DFT results

At the transition-state theory on r2SCAN+rVV10 level, the reaction HfCl4 → HfCl3* + Cl* at a full inhibitor layer of butyl(dimethylamino)dimethylsilane (bound by SiMe2(nBu)(NMe2) → SiC8H20N* + ½ H2; 1.3 per nm²), less one molecule per cell, on clean copper (111) surface (1.48 nm² cell, gas at 10 Pa) (remark: not checked against measurements; with estimated vibrations) shows a Arrhenius activation energy of the reaction from the adsorbed state (250 °C) of 0.16 eV, a log10 of the prefactor of the reaction from the adsorbed state in s⁻¹ (250 °C) of 13.1, a log10 of the rate constant of the reaction from the adsorbed state in s⁻¹ (250 °C) of 11.6, a log10 of the reverse rate constant in s⁻¹ (250 °C) of 11.7 and a log10 of the forward rate per site in s⁻¹, ignoring the reverse reaction (250 °C) of 4.1.
According to r2SCAN, an In atom (bonded to 6 O; 3.97 Å from the defect) at interstitial H (charge -1; as H on metal; nearest metals Zn at 1.6 Å, Zn at 1.8 Å, Ga at 2.8 Å, Ga at 3.0 Å and In at 3.1 Å) in amorphous InGaZnO₄ cooled from the melt at 3 K/ps (remark: not checked against measurements; a learned potential made the glass; usually not the lowest form at this charge; without the cell's charged background, about 0.2 eV higher per unit of positive charge; with the core hole its sign may differ) has an initial-state In 1s binding-energy shift (relative to its element's mean in the defect-free film) of 0.03 eV and an initial-state In 1s binding-energy shift (relative to the same atom without the defect) of -0.06 eV.
At the r2SCAN+rVV10 level, isolated sodium atom on a free-standing hexagonal BN monolayer with a single boron vacancy (at the transition state for passing through) shows a distance from the sheet's mid-plane of 0.06 Å, a Bader charge of Na of 0.83 e, a Hirshfeld moment of Na of 0.07 μB, a net spin moment of 2 μB, a shortest Na-N distance of 1.99 Å and a shortest Na-B distance of 2.50 Å.
At the RPBE level, one Mo ad-atom on Mo(110) covered by 1.0 ML of pseudomorphic Nb (remark: not checked against measurements; the added element's arrangement is assumed) shows a hopping diffusion barrier in the easiest direction of 0.319 eV.
According to RPBE//rev-vdW-DF2, CH₃C(CH)C(CH₂)CH₃* dissociation to CH₃C(C)C(CH₂)CH₃* + H* at the (101̄5) surface of ruthenium (remark: not checked against measurements) has a reaction energy (each species adsorbed separately) of -0.71 eV.
At the r2SCAN with spin–orbit coupling level, tetragonal Ni₂Si₂Y (I4/mmm) (r2SCAN structure) shows a ballistic conductance per area (across the (001) plane) of 0.781 ×10¹⁵ S/m², a ballistic conductance per area (across the (100) plane) of 0.667 ×10¹⁵ S/m², a ballistic conductance per area (across the (110) plane) of 0.639 ×10¹⁵ S/m², a ballistic conductance per area (across the (101) plane) of 0.710 ×10¹⁵ S/m² and a ballistic conductance per area (across the (111) plane) of 0.668 ×10¹⁵ S/m².
According to rev-vdW-DF2//r2SCAN+rVV10, the reaction GeH4(g) + Cl* → H* + GeH3Cl(g) (exchange with a surface group; the two bonds swap partners) at a surface Ge atom on Ge(001) surface with a 2×1 surface unit cell and Cl termination (2.56 nm² cell) (remark: not checked against measurements) has an activation barrier (from the adsorbed state) of 1.13 eV, a transition-state energy (relative to the separated reactants) of 1.02 eV, a reverse barrier (from the adsorbed products) of 1.14 eV and an overall barrier (largest rise from any state to a later one, desorption included) of 1.13 eV.
According to CCSD(T)//ωB97X-D3(BJ), the gas-phase dissociative ionization e⁻ + TaHCl2 → TaHCl⁺ + Cl + 2 e⁻ (remark: not checked against measurements) has a thermochemical threshold energy at 0 K of 12.75 eV.